DFT results

According to DFT (r2SCAN), Mg3AuIn (space group Pm-3m) has an elastic stiffness C11 of 74.5 GPa, an elastic stiffness C12 of 54.8 GPa and an elastic stiffness C44 of 38.4 GPa.